First-principles data

scandium nickel germanide (Sc2Ni2Ge) (space group No. 71) by r2SCAN => DOS at the Fermi level 0.70 per eV per atom